Calculated properties

Q: What does r²SCAN, with the LDA for the positron give for Ag3AsS4 in Pmn21?
A: The positron bulk lifetime τb is 235 ps.

Q: What does r²SCAN, with the LDA for the positron give for PdTa in P4/nmm?
A: The positron bulk lifetime τb is 106 ps.

Task: estimate the r²SCAN, with the LDA for the positron result for Ta4MoC4 in I4/m.
Answer: positron bulk lifetime τb 126 ps

Q: What does r²SCAN, with the LDA for the positron give for Heusler Co2TiAl in Fm-3m?
A: The positron bulk lifetime τb is 107 ps.